{"formula": "O3-NaCrO2", "case": "-3% uniaxial strain along [1-100]", "xc": "PBE+U", "remark": "not the ground state", "computed energy band gap [eV]": 2.8}
{"formula": "trigonal HgZn3Se2Te2", "sg": "#156", "xc": "PBEsol+D3(BJ)", "cell volume per atom [Å^3/atom]": 27}
{"formula": "PtPdSe4", "sg": "P21/c", "case": "-2% biaxial strain in the (010) plane", "xc": "DFT (PBEsol)", "longest Pd–neighbour distance in the first coordination sphere [Å]": 2.440, "(010) out-of-plane strain [%]": 0.545}
{"formula": "Gd2NiAs2", "sg": "P63/mmc", "xc": "PBE+U", "cell volume per atom [Å^3/atom]": 22}
{"formula": "orthorhombic Na2ZnSiO4", "sg": "#20", "xc": "MACE-MPA-0+D3(BJ) (machine-learned potential)", "remark": "without LO-TO splitting", "highest phonon wavenumber at q = 0 (without LO–TO splitting) [cm⁻¹]": 932}
{"formula": "orthorhombic Rb2CoSe2", "sg": "#72", "case": "on the lattice of Cs2CoSe2", "xc": "DFT (PBEsol)", "⟨dNN⟩ [Å]": 2.837, "average nearest-neighbor distance at the 10-coordinate Rb site [Å]": 3.698}
{"formula": "trigonal TaWC", "sg": "#156", "xc": "DFT (PBE)", "cell volume per atom [Å^3/atom]": 13}
{"formula": "monoclinic SiGeO4", "sg": "#14", "case": "+2.25% biaxial strain in the (001) plane", "xc": "r2SCAN meta-GGA", "longest O–neighbour distance in the first coordination sphere [Å]": 1.933, "(001) out-of-plane strain [%]": -1.158}